Simulation summary

| Crystal | Space group | System | Theory | Remark | Result |
|---|---|---|---|---|---|
| NaCu₂VSe₄ | P4̄2m | fixed AgCu₂VSe₄ cell | PET-OMAD-S (machine-learned potential) | - | softest optical mode frequency at q = 0 (negative if unstable) 25.15 cm⁻¹ |
| NbNiCo₄ | F4̄3m | fixed NbRhCo₄ cell | HSE | doubtful: the run may have ended in a false, metastable or unconverged electronic or spin state | softest optical mode frequency at q = 0 (negative if unstable) -217.5 cm⁻¹ |
| Cs₃K₂AgSb₂ | R3̄m | - | PET-OMAD-S (machine-learned potential) | - | softest optical mode frequency at q = 0 (negative if unstable) 35.71 cm⁻¹ |
| CuIn3P2S2 | P-4m2 | - | SevenNet-l3i5 (machine-learned potential) | - | softest optical mode frequency at q = 0 (negative if unstable) 57.23 cm⁻¹ |
| LuAuOSe | Cmme | - | HSE | - | softest optical mode frequency at q = 0 (negative if unstable) 24.82 cm⁻¹ |
| NaRhTe₂ | R3m | - | PET-OMat-S (machine-learned potential) | - | softest optical mode frequency at q = 0 (negative if unstable) 85.86 cm⁻¹ |
| Hf₂Pt₃Al | R3̄m | - | GGA-PBEsol | - | softest optical mode frequency at q = 0 (negative if unstable) -36.31 cm⁻¹ |
| MnCo | Pmma | at a pressure of 4 GPa | MEAM (force field) | - | softest optical mode frequency at q = 0 (negative if unstable) 130.7 cm⁻¹ |
| YCo2SiSb | I4mm | - | SevenNet-l3i5 (machine-learned potential) | - | softest optical mode frequency at q = 0 (negative if unstable) 112.0 cm⁻¹ |
| SrHgIn2Ge | I4mm | - | r²SCAN | - | softest optical mode frequency at q = 0 (negative if unstable) 15.87 cm⁻¹ |
| GeBiTe₃ | R3̄ | under uniaxial strain of +4.5% in the [11̄00] direction, other dimensions fixed | rVV10 | - | softest optical mode frequency at q = 0 (negative if unstable) 27.72 cm⁻¹ |
| ordered Ba₀.₈Ca₀.₂Se | I4/mmm | - | GGA-PBEsol | - | softest optical mode frequency at q = 0 (negative if unstable) 33.16 cm⁻¹; average electronic part of the relative permittivity 5.583; isotropically averaged refractive index n(λ → ∞) 2.363; optical anisotropy Δn (n_e − n_o) 0.004 |
| CsAgCdO₂ | C2/m | - | GGA-PBEsol | - | softest optical mode frequency at q = 0 (negative if unstable) -26.77 cm⁻¹ |
| Na₂ZrCl₆ | R3̄ | - | LDA | - | softest optical mode frequency at q = 0 (negative if unstable) 41.43 cm⁻¹ |
| Zn₅S₂Se₂Te | I4̄m2 | - | PET-OMat-S (machine-learned potential) | - | softest optical mode frequency at q = 0 (negative if unstable) 47.17 cm⁻¹; average lattice thermal conductivity at 300 K 8.281 W/m-K; in-plane (⊥ c) lattice thermal conductivity at 300 K 9.749 W/m-K; average κ_L at 300 K (isotopically pure) 8.565 W/m-K |
| Y₃Sc₂GaN₆ | P4/mmm | - | GGA-PBEsol | - | softest optical mode frequency at q = 0 (negative if unstable) -249.7 cm⁻¹ |
| CsRbZnS | F4̄3m | - | PET-OMat-S (machine-learned potential) | - | softest optical mode frequency at q = 0 (negative if unstable) 48.33 cm⁻¹ |
| Sc₈In | I4/mmm | - | r²SCAN | - | softest optical mode frequency at q = 0 (negative if unstable) 107.8 cm⁻¹ |
| K₂Li₂SeTe | P4mm | uniaxial strain ∥ [110]: +2.4% | GGA-PBEsol | - | softest optical mode frequency at q = 0 (negative if unstable) 78.64 cm⁻¹; average electronic part of the relative permittivity 4.379; isotropically averaged refractive index n(λ → ∞) 2.093 |
| TaRuCo | P6₃/mmc | uniaxial strain ∥ [0001]: +1.5% | GGA-PBEsol | - | softest optical mode frequency at q = 0 (negative if unstable) 90.58 cm⁻¹ |
| CsCl₂ | C2/m | fixed CsBr₂ cell | HSE | - | softest optical mode frequency at q = 0 (negative if unstable) 24.92 cm⁻¹ |
| Pt4Pd3Si | I4/mmm | - | r²SCAN | - | softest optical mode frequency at q = 0 (negative if unstable) 70.07 cm⁻¹ |
| Ti₃Pd₅ | P4/mmm | ε_biax = -1.5% in the (001) plane | GGA-PBEsol | - | softest optical mode frequency at q = 0 (negative if unstable) 70.88 cm⁻¹ |
| TaNiAl | P-6m2 | - | MACE-MPA-0 (machine-learned potential) | - | softest optical mode frequency at q = 0 (negative if unstable) 83.81 cm⁻¹ |
| Ca₂MoO₅ | C2 | - | GGA-PBEsol | - | softest optical mode frequency at q = 0 (negative if unstable) 160.7 cm⁻¹; average electronic part of the relative permittivity 3.844; isotropically averaged refractive index n(λ → ∞) 1.961 |
| Z-phase TaCrN | - | ε_biax = +1% in the (100) plane | GGA-PBEsol | - | softest optical mode frequency at q = 0 (negative if unstable) 106.2 cm⁻¹ |
| Ta₃Nb₄ | I4/mmm | (110)-plane biaxial strain: +1.5%, cell clamped out of plane | PET-OMat-S (machine-learned potential) | - | softest optical mode frequency at q = 0 (negative if unstable) 22.70 cm⁻¹ |
| NaMoO2 | R-3m | - | GGA-PBEsol | - | softest optical mode frequency at q = 0 (negative if unstable) 191.5 cm⁻¹ |
| LaCu2InO4 | P-3m1 | - | HSE | - | softest optical mode frequency at q = 0 (negative if unstable) 32.99 cm⁻¹ |
| WRu2Ni | P4/mmm | - | PET-OMat-S (machine-learned potential) | - | softest optical mode frequency at q = 0 (negative if unstable) 104.6 cm⁻¹ |
| Gd2Si2O7 | C2/m | +1.5% biaxial strain in the (100) plane, other dimensions held | MACE-MPA-0 (machine-learned potential) | - | softest optical mode frequency at q = 0 (negative if unstable) 75.05 cm⁻¹ |
| Fr₂CuCl₅ | P4/mmm | - | HSE | - | softest optical mode frequency at q = 0 (negative if unstable) 34.90 cm⁻¹ |